Calculated properties

When Hf2Zr2MnFe3 (space group P4mm) (2 + 2 superlattice) is calculated with PBEsol, the spin polarisation near the Fermi level is -7.82 %.

When NbMoC2 (space group P63/mmc) is calculated with PBEsol+DMFT, the largest lasting moment of a d shell in the paramagnet is 0.226 μB, the largest instantaneous moment of a d shell is 1.745 μB and the mass enhancement of the quasiparticles is 1.153.

We ran r2SCAN on NbIrNi4 (space group F-43m) and found that its volume is 12.0 Å³/atom.

We ran HSE06+D3 on a two-dimensional (2D) nanosheet of Po3Bi2 and found that its calculated smallest direct gap is 1.048 eV.

When Ti2Mn (space group I4/mmm) is calculated with r2SCAN, the volume is 14.5 Å³/atom.

We ran PBEsol on Au2Ga (space group Pnma) and found that its formation energy is -0.15 eV/atom.

When Sc4Mn2Fe2Si3Ge (space group Pm) (superlattice, 2/2 stacking) is calculated with PBEsol, the density of states within about 0.4 eV of the Fermi level is 0.760 states/eV per atom, the spin polarisation near the Fermi level is -10.08 % and the largest spin moment on one atom is 1.579 μB.

When YScAu2Cd2 (space group P4/mmm) (superlattice, 1/1 stacking) is calculated with PBEsol, the formation energy is -0.56 eV/atom.

When CuNi (space group P-6m2) (superlattice, 3/3 stacking) is calculated with PBEsol, the net magnetic moment is 0.26 μB/atom.

When AgAuCu2Co2Sn2 (space group Pmmm) (2 + 2 superlattice) is calculated with PBEsol, the net magnetic moment is 0.06 μB/atom.

When CaMgSn2O6 (space group C2/m) (2 + 2 superlattice) is calculated with HSE06, the formation energy is -2.11 eV/atom.

We ran SevenNet-l3i5 (machine-learned potential) on half-Heusler YbPtSb and found that its longitudinal speed of sound in a polycrystal is 3.252 km/s, its transverse speed of sound in a polycrystal is 1.546 km/s and its elastic Debye temperature is 178.9 K.

When LaZr2Si (space group Cmcm) is calculated with HSE06, the density of states within about 0.4 eV of the Fermi level is 0.907 states/eV per atom.

When Fe4Ti2SiGe (space group P4/nmm) (superlattice, 2/2 stacking) is calculated with PET-OMat-S+D3(BJ) (machine-learned potential), the formation energy is -0.69 eV/atom.

We ran PBEsol on La2Y2PTeSe2 (space group P2/m) (superlattice, 2/2 stacking) and found that its formation energy is -1.77 eV/atom.

We ran RPA@PBEsol on PtCo3 (space group Pm-3m) (remark: doubtful: it includes the strain energy of another functional's geometry) and found that its formation energy is -0.10 eV/atom.